Relaxed structures from a DFT study of SiH3Cl adsorbed on Si-terminated Mo3Si(110) precovered with 8.9 Cl per nm²

They can include metastable forms and reference structures, such as a clean host or a free molecule. Learned potentials proposed many of the starting structures, and made any amorphous part.

A slab (Cl13H3Mo48Si25), relaxed in rev-vdW-DF2 with the first 32 atoms held:
89
Lattice="11.9807 0 0 -3.9936 11.2955 0 0 0 27.5" pbc="T T F"
Si 5.99 0 6
Si 9.984 1.412 6
Si 1.997 2.824 6
Si 5.99 4.236 6
Si -1.997 5.648 6
Si 1.997 7.06 6
Si 5.99 8.472 6
Si -1.997 9.884 6
Mo 0.499 0.706 6.865
Mo 3.494 0.706 6.865
Mo -0.499 3.53 6.865
Mo 8.486 3.53 6.865
Mo 4.493 6.354 6.865
Mo 7.488 6.354 6.865
Mo 0.499 9.178 6.865
Mo 3.494 9.178 6.865
Mo 7.987 0.706 7.729
Mo 5.99 2.118 7.729
Mo 3.994 3.53 7.729
Mo 1.997 4.942 7.729
Mo 0 6.354 7.729
Mo -1.997 7.766 7.729
Mo 7.987 9.178 7.729
Mo 5.99 10.589 7.729
Mo 1.498 2.118 8.594
Mo 10.483 2.118 8.594
Mo 6.489 4.942 8.594
Mo 9.485 4.942 8.594
Mo 2.496 7.766 8.594
Mo 5.491 7.766 8.594
Mo -1.498 10.589 8.594
Mo 1.498 10.589 8.594
Si 3.971 1.434 9.405
Si 7.977 2.82 9.447
Si 0.023 4.223 9.448
Si 3.982 5.622 9.417
Si 7.964 7.081 9.404
Si -0.01 8.468 9.447
Si 4.017 9.871 9.448
Si 7.975 11.27 9.417
Mo 6.536 0.747 10.313
Mo 9.445 0.654 10.335
Mo 5.427 3.444 10.343
Mo 1.458 6.301 10.333
Mo -1.451 6.394 10.312
Mo -2.56 9.093 10.344
Mo 2.542 3.608 10.444
Mo 6.536 9.256 10.443
Mo 1.978 0.683 11.086
Mo -0.041 2.088 11.127
Mo 9.986 3.535 11.133
Mo 8.021 4.952 11.082
Mo 5.97 6.33 11.087
Mo 3.953 7.735 11.128
Mo 1.999 9.182 11.133
Mo 0.035 10.601 11.083
Mo 4.383 1.86 12.01
Mo 7.55 2.161 12.037
Mo 8.376 7.505 12.005
Mo -0.438 7.808 12.036
Mo 0.381 4.881 12.053
Mo 4.374 10.526 12.052
Mo 3.683 5.199 12.156
Mo 7.679 10.85 12.154
Si 6.065 4.262 12.637
Si -1.921 9.911 12.637
Si 9.928 1.467 12.842
Si 1.922 2.732 12.754
Si 1.941 7.112 12.84
Si 5.916 8.382 12.751
Si 6.011 0.005 12.861
Si -1.976 5.652 12.861
Cl 3.33 1.866 14.309
Cl 0.813 3.853 14.338
Cl 7.34 7.523 14.297
Cl 4.815 9.505 14.337
Cl 6.841 3.362 14.409
Cl -1.15 9.002 14.405
Cl 3.929 5.096 14.493
Cl 7.928 10.747 14.486
Cl 9.874 1.85 14.9
Cl 9.806 5.394 14.939
Cl 1.885 7.505 14.898
Cl 1.827 11.039 14.938
H 4.288 7.311 16.875
H 6.327 5.964 16.963
Si 5.536 7.034 17.632
Cl 6.674 8.766 17.651
H 5.233 6.657 19.037

A slab (Cl13H3Mo48Si25), relaxed in rev-vdW-DF2 with the first 32 atoms held:
89
Lattice="11.9807 0 0 -3.9936 11.2955 0 0 0 27.5" pbc="T T F"
Si 5.99 0 6
Si 9.984 1.412 6
Si 1.997 2.824 6
Si 5.99 4.236 6
Si -1.997 5.648 6
Si 1.997 7.06 6
Si 5.99 8.472 6
Si -1.997 9.884 6
Mo 0.499 0.706 6.865
Mo 3.494 0.706 6.865
Mo -0.499 3.53 6.865
Mo 8.486 3.53 6.865
Mo 4.493 6.354 6.865
Mo 7.488 6.354 6.865
Mo 0.499 9.178 6.865
Mo 3.494 9.178 6.865
Mo 7.987 0.706 7.729
Mo 5.99 2.118 7.729
Mo 3.994 3.53 7.729
Mo 1.997 4.942 7.729
Mo 0 6.354 7.729
Mo -1.997 7.766 7.729
Mo 7.987 9.178 7.729
Mo 5.99 10.589 7.729
Mo 1.498 2.118 8.594
Mo 10.483 2.118 8.594
Mo 6.489 4.942 8.594
Mo 9.485 4.942 8.594
Mo 2.496 7.766 8.594
Mo 5.491 7.766 8.594
Mo -1.498 10.589 8.594
Mo 1.498 10.589 8.594
Si 4.005 1.438 9.417
Si 7.963 2.836 9.448
Si 0.01 4.24 9.447
Si 4.016 5.626 9.405
Si 7.999 7.085 9.417
Si -0.023 8.484 9.448
Si 4.004 9.888 9.447
Si -3.971 11.274 9.406
Mo 9.438 0.665 10.313
Mo 6.529 0.758 10.334
Mo 2.56 3.615 10.345
Mo 1.452 6.313 10.312
Mo -1.458 6.406 10.333
Mo 6.554 9.263 10.343
Mo 5.445 3.451 10.444
Mo -2.542 9.099 10.443
Mo 2.016 0.729 11.087
Mo -0.034 2.107 11.083
Mo 9.982 3.525 11.131
Mo 8.027 4.972 11.126
Mo 6.01 6.377 11.087
Mo 3.96 7.756 11.082
Mo 1.996 9.174 11.131
Mo 0.04 10.62 11.128
Mo 0.437 4.901 12.037
Mo 3.607 5.201 12.009
Mo 4.43 10.547 12.037
Mo 7.598 10.848 12.009
Mo 7.606 2.179 12.053
Mo -0.38 7.827 12.052
Mo 4.303 1.859 12.155
Mo 8.296 7.508 12.156
Si 1.921 2.797 12.638
Si 5.916 8.446 12.636
Si 6.066 4.326 12.754
Si -1.945 5.593 12.838
Si -1.922 9.974 12.752
Si 2.052 11.241 12.843
Si 9.965 1.408 12.86
Si 1.979 7.058 12.855
Cl 7.171 3.2 14.339
Cl 4.658 5.191 14.308
Cl -0.809 8.849 14.339
Cl -3.324 10.84 14.308
Cl 1.153 3.716 14.403
Cl 5.141 9.355 14.404
Cl 4.049 1.958 14.491
Cl 8.053 7.606 14.494
Cl 10.164 1.668 14.937
Cl 10.084 5.187 14.888
Cl 2.186 7.322 14.928
Cl 2.1 10.85 14.901
H -1.678 7.323 17.278
H 0.542 8.326 17.48
Cl 0.48 5.432 17.756
Si -0.388 7.296 18.015
H -0.609 7.5 19.47

A slab (Cl13H3Mo48Si25), relaxed in rev-vdW-DF2 with the first 32 atoms held:
89
Lattice="11.9807 0 0 -3.9936 11.2955 0 0 0 27.5" pbc="T T F"
Si 5.99 0 6
Si 9.984 1.412 6
Si 1.997 2.824 6
Si 5.99 4.236 6
Si -1.997 5.648 6
Si 1.997 7.06 6
Si 5.99 8.472 6
Si -1.997 9.884 6
Mo 0.499 0.706 6.865
Mo 3.494 0.706 6.865
Mo -0.499 3.53 6.865
Mo 8.486 3.53 6.865
Mo 4.493 6.354 6.865
Mo 7.488 6.354 6.865
Mo 0.499 9.178 6.865
Mo 3.494 9.178 6.865
Mo 7.987 0.706 7.729
Mo 5.99 2.118 7.729
Mo 3.994 3.53 7.729
Mo 1.997 4.942 7.729
Mo 0 6.354 7.729
Mo -1.997 7.766 7.729
Mo 7.987 9.178 7.729
Mo 5.99 10.589 7.729
Mo 1.498 2.118 8.594
Mo 10.483 2.118 8.594
Mo 6.489 4.942 8.594
Mo 9.485 4.942 8.594
Mo 2.496 7.766 8.594
Mo 5.491 7.766 8.594
Mo -1.498 10.589 8.594
Mo 1.498 10.589 8.594
Si 4.001 1.436 9.406
Si 7.972 2.822 9.444
Si 0.002 4.262 9.44
Si 3.984 5.651 9.401
Si 7.996 7.056 9.4
Si -0.002 8.445 9.439
Si 4.009 9.885 9.443
Si 7.98 11.272 9.406
Mo 6.533 0.741 10.318
Mo 9.441 0.672 10.317
Mo 2.53 3.64 10.332
Mo -2.529 9.068 10.331
Mo 5.455 3.446 10.372
Mo 1.438 6.287 10.429
Mo -1.438 6.42 10.428
Mo 6.526 9.261 10.371
Mo 1.997 0.706 11.018
Mo -0.016 2.118 11.118
Mo 9.983 3.525 11.142
Mo 7.986 4.942 11.109
Mo 5.99 6.353 11.063
Mo 3.993 7.764 11.107
Mo 1.997 9.181 11.14
Mo 0.016 10.589 11.117
Mo 4.393 1.89 11.997
Mo 3.644 5.151 12.004
Mo 8.339 7.557 12
Mo 7.588 10.818 11.997
Mo 7.59 2.159 12.064
Mo 4.391 10.548 12.06
Mo 0.376 4.696 12.203
Mo -0.378 8.011 12.201
Si 1.991 2.748 12.627
Si -1.991 9.96 12.626
Si 6.069 4.248 12.746
Si 5.912 8.456 12.74
Si 9.872 5.544 12.825
Si 2.107 7.165 12.825
Si 9.967 1.413 12.853
Si 2.012 11.291 12.852
Cl 3.174 2.131 14.338
Cl 4.679 5.085 14.312
Cl 7.314 7.639 14.304
Cl -3.169 10.583 14.338
Cl 7.091 3.012 14.398
Cl 4.872 9.688 14.387
Cl 0.633 4.623 14.529
Cl -0.636 8.085 14.529
Cl 10.295 1.709 14.909
Cl 9.506 5.335 14.863
Cl 2.471 7.371 14.86
Cl 1.687 10.985 14.905
H 7.08 9.812 16.992
Cl 5.371 7.494 17.369
H 4.763 10.329 17.584
Si 5.922 9.436 17.846
H 6.299 9.466 19.283

A slab (Cl12Mo48Si24), relaxed in rev-vdW-DF2 with the first 32 atoms held:
84
Lattice="11.9807 0 0 -3.9936 11.2955 0 0 0 27.5" pbc="T T F"
Si 5.99 0 6
Si 9.984 1.412 6
Si 1.997 2.824 6
Si 5.99 4.236 6
Si -1.997 5.648 6
Si 1.997 7.06 6
Si 5.99 8.472 6
Si -1.997 9.884 6
Mo 0.499 0.706 6.865
Mo 3.494 0.706 6.865
Mo -0.499 3.53 6.865
Mo 8.486 3.53 6.865
Mo 4.493 6.354 6.865
Mo 7.488 6.354 6.865
Mo 0.499 9.178 6.865
Mo 3.494 9.178 6.865
Mo 7.987 0.706 7.729
Mo 5.99 2.118 7.729
Mo 3.994 3.53 7.729
Mo 1.997 4.942 7.729
Mo 0 6.354 7.729
Mo -1.997 7.766 7.729
Mo 7.987 9.178 7.729
Mo 5.99 10.589 7.729
Mo 1.498 2.118 8.594
Mo 10.483 2.118 8.594
Mo 6.489 4.942 8.594
Mo 9.485 4.942 8.594
Mo 2.496 7.766 8.594
Mo 5.491 7.766 8.594
Mo -1.498 10.589 8.594
Mo 1.498 10.589 8.594
Si 3.971 1.434 9.405
Si 7.977 2.82 9.447
Si 0.023 4.224 9.448
Si 3.982 5.622 9.417
Si 7.965 7.081 9.405
Si -0.01 8.468 9.447
Si 4.017 9.872 9.448
Si 7.976 11.27 9.417
Mo 6.536 0.747 10.313
Mo 9.445 0.654 10.334
Mo 5.427 3.444 10.344
Mo 1.458 6.302 10.333
Mo -1.451 6.394 10.312
Mo -2.56 9.092 10.343
Mo 2.542 3.608 10.444
Mo 6.536 9.256 10.443
Mo 1.978 0.683 11.086
Mo -0.04 2.088 11.127
Mo 9.986 3.535 11.133
Mo 8.022 4.953 11.082
Mo 5.971 6.331 11.087
Mo 3.953 7.736 11.127
Mo 1.999 9.182 11.133
Mo 0.035 10.601 11.082
Mo 4.382 1.859 12.009
Mo 7.551 2.161 12.036
Mo 8.377 7.507 12.008
Mo -0.436 7.808 12.036
Mo 0.382 4.881 12.052
Mo 4.375 10.528 12.052
Mo 3.684 5.201 12.155
Mo 7.678 10.848 12.155
Si 6.065 4.263 12.636
Si -1.921 9.911 12.636
Si 9.929 1.466 12.841
Si 1.923 2.733 12.753
Si 1.941 7.114 12.842
Si 5.917 8.381 12.753
Si 6.012 0.005 12.859
Si -1.976 5.652 12.859
Cl 3.331 1.867 14.307
Cl 0.816 3.855 14.337
Cl 7.332 7.52 14.306
Cl 4.812 9.502 14.338
Cl 6.843 3.354 14.403
Cl -1.144 9.002 14.402
Cl 3.937 5.101 14.49
Cl 7.932 10.75 14.489
Cl 9.879 1.855 14.898
Cl 9.812 5.391 14.936
Cl 1.893 7.504 14.898
Cl 1.824 11.039 14.936
